Computed values

When Cs$_2$SrClI$_3$ (space group Immm) (keeping the Cs$_2$CaClI$_3$ lattice) is calculated with DFT-HSE06, the theoretical energy gap is 5.04 eV. When Ag$_4$Ga (space group I$\bar{4}$2m) is calculated with PET-OMat-S (machine-learned potential), the average volume per atom is 19.2 A^3/atom. We ran PET-OMAD-S (machine-learned potential) on SrGeTe2 (space group P4/mmm) and found that its average volume per atom is 31.4 A^3/atom. When magnesium gallium oxide (MgGa$_2$O$_4$) (space group Pnma) is calculated with DFT-HSE06, the theoretical direct band gap is 4.932 eV. We ran DFT-PBEsol on NbMnNi$_2$ (space group I4/mmm) and found that its lowest zone-centre optic mode frequency (negative when imaginary) is 195.9 cm-1. We ran DFT-r2SCAN on Na$_2$Al$_2$SeS$_3$ (space group C2) and found that its theoretical direct band gap is 4.090 eV. When C2H2N2S (space group Pnma) (at 8 GPa) is calculated with MACE-MPA-0+D3(BJ) (machine-learned potential), the average volume per atom is 9.6 A^3/atom. We ran DFT-HSE06 on Mg$_2$V$_3$O$_8$ (space group C2/m) and found that its d$_{min}$(V–first shell) is 1.816 Å and its longest V–neighbour distance in the first coordination sphere is 2.140 Å. When C$_{24}$H$_{12}$Cl$_4$N$_4$O$_2$S$_8$ (space group P$\bar{1}$) (at 1 GPa) is calculated with rVV10, the DOS within ~0.4 eV of E$_F$ is 0.077 states/eV per atom. We ran TPSS on TaNb9 (space group P4/mmm) and found that its DOS within ~0.2 eV of E$_F$ is 1.583 states/eV per atom. When ScMnPd$_6$ (space group P4/mmm) is calculated with DFT-PBEsol, the ΔH$_f$ is -0.51 eV atom⁻¹. When phenanthrene (C$_{14}$H$_{10}$) (at 3 GPa) is calculated with r2SCAN+D3(BJ), the lowest zone-centre optic mode frequency (negative when imaginary) is 39.91 cm-1. We ran PBEsol+DMFT on Sr$_2$Cu$_3$O$_5$ (space group Cmmm) ((010) plane strained biaxially by -2%) and found that its largest long-lived d-shell local moment in the paramagnetic state is 0.316 Bohr magnetons, its largest instantaneous d-shell magnetic moment is 0.902 Bohr magnetons and its quasiparticle mass enhancement is 2.840. When Nb2RuPd3Si4 (space group P-4m2) (at 15 GPa) is calculated with TPSS, the reflectivity R(λ = 589 nm) is 55.53 %, the index of refraction at 589 nm is 3.892, the extinction coefficient at 589 nm is 3.328, the index of refraction at 193 nm is 1.920 and the extinction coefficient at 193 nm is 2.145. We ran DFT-PBEsol on Sc$_3$CoAg$_2$ (space group P4/mmm) and found that its mass density is 6.399 g/cm3, its mean nearest-neighbour (NN) spacing is 2.812 Å, its unit cell dimension a is 3.183 Å, its unit-cell parameter c is 10.49 Å and its average Ag-site bond length (8 nearest neighbors) is 2.930 Å. When AuLi$_2$ (space group Immm) is calculated with PET-OMat-S (machine-learned potential), the bulk modulus K is 44 GPa. We ran HSEsol on Cu4Hf2Se5S (space group Pm) and found that its theoretical energy gap is 1.04 eV. When Pb2Mg6Se4Te3S (space group Fmm2) is calculated with CHGNet 0.3.0 (machine-learned potential), the average volume per atom is 31.8 A^3/atom. We ran DFT-PBEsol on ZrTaC2 (space group P-3m1) and found that its bulk modulus K is 287 GPa. When Mn3FeCo2Ni6 (space group Pmm2) is calculated with MEAM (force field), the average volume per atom is 11.4 A^3/atom. When K$_2$HgSiTe$_4$ (space group I$\bar{4}$2m) is calculated with DFT-PBEsol, the lowest zone-centre optic mode frequency (negative when imaginary) is 27.81 cm-1. When C$_6$H$_{10}$N$_2$O$_4$ (space group Ibam) (at 1.5 GPa) is calculated with r2SCAN+D3(BJ) (remark: without LO-TO splitting), the highest phonon wavenumber at q = 0 (without LO–TO splitting) is 3243 cm-1. We ran DFT-HSE06 on Zr$_4$GaB (space group P4/mcc) (remark: doubtful: it includes the strain energy of another functional's geometry) and found that its ΔH$_f$ is -0.41 eV atom⁻¹. When Rh$_{10}$SnGe$_5$ (space group Pm) ((001) plane strained biaxially by -3%) is calculated with DFT-r2SCAN, the longest Sn–neighbour distance in the first coordination sphere is 3.130 Å and the ε$_{zz}$ (z normal to the (001) plane) is 4.423 %.